1. Nb9Fe2Ru (C2/m), biaxially strained by +2% in the (001) plane: MS-B86bl average DOS within approximately ±0.4 eV of the Fermi level 0.713 states/eV per atom
2. CaRuO3 (Cmcm): PBEsol (remark: doubtful: a missing or small moment may come from starting with too little spin, or none) average DOS within approximately ±0.4 eV of the Fermi level 0.682 states/eV per atom
3. LaNiGe3 (Fmm2): AM05 average DOS within approximately ±0.4 eV of the Fermi level 0.279 states/eV per atom
4. Y3PtAg2 (P4/mmm): LDA average DOS within approximately ±0.4 eV of the Fermi level 0.746 states/eV per atom
5. Pt3RhCu2Al6 (I4mm): r2SCAN average DOS within approximately ±0.4 eV of the Fermi level 0.326 states/eV per atom, highest zone-center phonon frequency of the computed cell 345.3 cm⁻¹
6. BaPtSnGe2 (Fmm2): r2SCAN (remark: doubtful: the average over energy may be far from the value at the Fermi level itself, and can even change the other way) average DOS within approximately ±0.4 eV of the Fermi level 0.337 states/eV per atom
7. Nb6C2O3N (Cm): HSE06 average DOS within approximately ±0.4 eV of the Fermi level 0.271 states/eV per atom, alloy formation enthalpy from the Amm2 parent compounds Nb3CN2 and Nb3CO2 -28.35 meV atom⁻¹
8. 1T-TaSe2: SOGGA average DOS within approximately ±0.4 eV of the Fermi level 0.495 states/eV per atom